crystal  symmetry  functional  remark  formation energy [eV/atom]
AuPd2Pt  P4/mmm  HSE06  -  -0.04
ZrTi2B2  I4/mmm  rev-vdW-DF2  doubtful: it includes the strain energy of another functional's geometry  -0.52